Computed values

When CClP (I4mm, tetragonal) (1.5 GPa) is calculated with r2SCANh, the calculated band gap Eg is 3.65 eV.
We ran HSE12s on GdC₂ (gadolinium carbide) (C2/c, monoclinic) and found that its density of states N(E) averaged over approximately EF ± 0.2 eV is 0.235 states/eV per atom, its spin polarisation in the vicinity of the Fermi level is -1.06 % and its maximum site-projected spin moment is 7.008 μB.